Simulation summary

clean (100) surface of TiN, reaction [C7H8N]* + MoCl5 → Cl* + [C7H8N]MoCl4* at a full inhibitor layer of p-toluidine (bound by toluidine → C7H8N* + ½ H2; 5.6 per nm²), less one molecule per cell,, surface cell area 1.78 nm² by r2SCAN+rVV10 (remark: not checked against measurements; the top may be a constrained point on the way into the layer; the top of the way in, as none of the reaction's own was located) → saddle-point energy relative to the isolated reactants 0.46 eV
a-HfO2 (6.7 OH/nm²), reaction O-[C3H9Si]* + InCp → O-In* + [C3H9Si]C5H5 (InCp = (cyclopentadienyl)indium) at a full inhibitor layer of (dimethylamino)trimethylsilane (bound by SiMe3(NMe2) + H* → SiC3H9* + C2H7N; 2.5 per nm²), surface cell area 1.19 nm² by rev-vdW-DF2//r2SCAN+rVV10 (remark: not checked against measurements; a higher saddle may lie on the way; from a constrained structure, not a true saddle; one patch of a glass that a learned potential made) → saddle-point energy relative to the isolated reactants 2.23 eV, barrier height measured from the adsorbed state 2.76 eV